Calculated properties

PBEsol gives the (110) surface of MgHfIr2 (P4/mmm) (6.8 Å film) (remark: doubtful) a work function of 4.6 eV.
r2SCAN predicts that a Mg2Y3In(10-10) slab (P-3m1, No. 164) (9.1 Å film) has a density of states within about 0.2 eV of the Fermi level of 1.107 states/eV per atom.
PBEsol gives In3Te (R-3m, No. 166) a formation energy of -0.1 eV per atom.
optB88-vdW gives neutral I_{i} in AgHg2I5 (P1, No. 1) (32-atom cell) a theoretical widest gap near the Fermi level of 1.285 eV and a theoretical gap between filled and empty levels of 0.096 eV.
r2SCAN gives Sc_{Hf} (14-fold site) in Hf6BGe2 (P31m, No. 157) (1 in 18) a density of states within about 0.4 eV of the Fermi level of 0.650 states/eV per atom.
PBEsol gives Sr2Rh4BiSb3 (C222) a lattice constant a of 6.423 Å, a lattice constant b of 6.443 Å and a lattice constant c of 10.67 Å.
PBEsol predicts that Sn2Ge2SSe3 (Cm, No. 8) has a volume of 23 Å³ per atom.
HSE06 gives a SnSi3C2Ge2(110) slab (Fmm2, No. 42) (12.3 Å film) (remark: doubtful: it includes the strain energy of another functional's geometry) a surface energy of 0.8 J/m².